Computed values

At the hybrid DFT (HSE06) level, a regular Ge-Ge bond with added H near the interface of GeO2 on Ge(001) (model 2) (0.0 Å into the Ge from interface 1) (remark: one site in one model; the passivant doesn't stay bonded at the defect; not checked against measurements) shows a binding energy referenced to interstitial hydrogen 8.6 Å inside the germanium (positive when bound, Fermi level at the germanium valence band edge) of 1.65 eV, a binding energy E<sub>b</sub> vs. H_i located 8.6 Å into the Ge (E<sub>F</sub> at mid-gap of Ge, positive = bound) of 1.65 eV and an energy gained on trapping H from an interstitial site 8.6 Å deep in the Ge with E<sub>F</sub> at the bottom of the Ge conduction band of 1.00 eV.